Computed values

Within r²SCAN, perovskite ErMnO3 (remark: 4f moments left out) is found to have a magnetization allowing for noncollinear spins of 0.00 T and a net magnetization per magnetic atom after relaxation of the spin directions of 0.00 μB.
Mn2FeNbO6 (R3) was studied in r2SCAN+U, where its magnetization allowing for noncollinear spins equals 0.00 T and its stabilization energy of the lowest collinear or noncollinear state relative to the ferromagnet equals 73 meV per magnetic atom.